Computed values

Crystal & Symmetry & Theory & Result \\
\hline
KUO$_{3}$Br & Cmcm, no. 63 & r2SCAN meta-GGA & U–O nearest-neighbor distance 1.82 Å; K–O nearest-neighbor distance 2.77 Å; O–Br nearest-neighbor distance 3.10 Å \\
TaNi$_{2}$Ir & Cmcm, no. 63 & r2SCAN meta-GGA & elastic constant C$_{11}$ 460 GPa; elastic constant C$_{12}$ 201 GPa; elastic constant C$_{13}$ 185 GPa; elastic constant C$_{22}$ 437 GPa; elastic constant C$_{23}$ 155 GPa; elastic constant C$_{33}$ 485 GPa \\
La6N5S & C2/m & r2SCAN meta-GGA & ε$_{2}$ at 0.5 eV excluding the intraband (Drude) term 3.9; ε$_{2}$ at 0.75 eV excluding the intraband (Drude) term 0.84; ε$_{2}$ at 1 eV excluding the intraband (Drude) term 0.33; ε$_{2}$ at 1.25 eV excluding the intraband (Drude) term 0.22; ε$_{2}$ at 1.5 eV excluding the intraband (Drude) term 0.35; ε$_{2}$ at 2 eV excluding the intraband (Drude) term 2.7 \\
CaGaNbO$_{5}$ & C2/c, no. 15 & r2SCAN + SOC & spin splitting of the valence band 0.00 meV; valence-band spin-splitting constant 0.00 eV Å; conduction-band spin splitting 0.00 meV; spin-splitting coefficient α$_{CB}$ 0.00 eV Å \\
TlNpS2Cl & P21/m & r2SCAN+rVV10 & highest spin moment in any atom-centred sphere 2.87 μ_B \\
BaPd$_{4}$Ga$_{8}$ & I4/mmm, no. 139 & r2SCAN meta-GGA & number of 4p electrons per gallium atom in filled states 2.1; barycentre of the filled part of the Ga 4p band referenced to the Fermi energy -3.83 eV \\
ZrPtAl & Pnma & r2SCAN meta-GGA & ΔE$_{f}$ -1.13 eV atom⁻¹ \\
CuFeCrO4 & P4122 & r2SCAN+U & effective hole mass parallel to the ab plane 9.7 m₀; m$_{h}$* along c 7.2 m₀ \\